Simulation summary

Compound	Symmetry	Case	Functional	Result
ZrPd2Cu	I4/mmm	on the lattice of ZrPd2Au	DFT-LDA	DOS near E_F (about ±0.2 eV) 0.402 states/eV per atom; average electron speed at the Fermi level 5.082 10⁵ m/s
CoNiGeSi	Pmc21	-	DFT (PBEsol)	cell volume per atom 12 Å3/atom
Sc2HfAlC	P4/mmm	-	HSE12s	DOS near E_F (about ±0.2 eV) 0.327 states/eV per atom
ZnSiP2	Pna21	-	DFT (r2SCAN)	cell volume per atom 19 Å3/atom